Simulation summary

Q: What does PBE give for the (010) facet of α-gallium (15.6 Å film) (remark: doubtful: the k-mesh, or the interpolation on it, may be too coarse)?
A: The average nearest-neighbour interatomic distance is 2.632 angstrom, the extent of the slab's atomic coordinates along the surface normal is 13.81 angstrom and the shortest interatomic distance is 2.581 angstrom.

Q: What does PBE give for the (11-20) surface of MoRu in P-6m2 (6.9 Å film)?
A: The average nearest-neighbour interatomic distance is 2.606 angstrom, the extent of the slab's atomic coordinates along the surface normal is 5.329 angstrom and the shortest interatomic distance is 2.575 angstrom.

Q: What does PBEsol give for a slab model of the (0001) surface of Pt2Ga3 (about 10 Å thick, with Al for the outermost Ga)?
A: The average nearest-neighbour interatomic distance is 2.562 angstrom, the thickness d from the bottommost to the topmost atom is 8.669 angstrom and the nearest-neighbor distance between a substituted site and the rest of the film is 2.573 angstrom.

Q: What does PBEsol give for the (11-20) facet of Mg4SiGe in R-3m (11.2 Å film)?
A: The average nearest-neighbour interatomic distance is 2.708 angstrom, the extent of the slab's atomic coordinates along the surface normal is 9.191 angstrom and the shortest interatomic distance is 2.665 angstrom.

Q: What does r²SCAN give for the (11-20) facet of PtCuAl4 in R-3m (8.2 Å film)?
A: The average nearest-neighbour interatomic distance is 2.463 angstrom, the extent of the slab's atomic coordinates along the surface normal is 6.080 angstrom and the shortest interatomic distance is 2.408 angstrom.

Task: estimate the PBE result for the (100) facet of anatase-type zirconia in I41/amd (8.1 Å film).
Answer: average nearest-neighbour interatomic distance 2.009 angstrom, extent of the slab's atomic coordinates along the surface normal 6.294 angstrom and shortest interatomic distance 1.957 angstrom

Q: What does PBE give for the (11-20) surface of CaCN2 in R-3m (9.3 Å film)?
A: The average nearest-neighbour interatomic distance is 1.528 angstrom, the extent of the slab's atomic coordinates along the surface normal is 7.308 angstrom and the shortest interatomic distance is 1.233 angstrom.

Q: What does r²SCAN give for the (010) facet of MgZnO2 in Pmc21 (16.8 Å film)?
A: The average nearest-neighbour interatomic distance is 1.940 angstrom, the extent of the slab's atomic coordinates along the surface normal is 14.90 angstrom and the shortest interatomic distance is 1.881 angstrom.

Task: estimate the PBE result for the (11-20) surface of Zn5S4Se in R3m (7.8 Å film).
Answer: average nearest-neighbour interatomic distance 2.313 angstrom, extent of the slab's atomic coordinates along the surface normal 6.564 angstrom and shortest interatomic distance 2.280 angstrom

Q: What does PBEsol give for the (100) facet of sodium orthovanadate in I-42m (10.0 Å film)?
A: The average nearest-neighbour interatomic distance is 1.910 angstrom, the extent of the slab's atomic coordinates along the surface normal is 8.997 angstrom and the shortest interatomic distance is 1.700 angstrom.

Task: estimate the PBE result for the (100) surface of B2Te5 in I4/m (8.0 Å film).
Answer: average nearest-neighbour interatomic distance 2.347 angstrom, extent of the slab's atomic coordinates along the surface normal 6.469 angstrom and shortest interatomic distance 2.248 angstrom

Task: estimate the PBE result for a slab model of the (11-20) surface of molybdenum monocarbide (about 7 Å thick, with P for the outermost C).
Answer: average nearest-neighbour interatomic distance 2.219 angstrom, thickness d from the bottommost to the topmost atom 6.614 angstrom and nearest-neighbor distance between a substituted site and the rest of the film 2.448 angstrom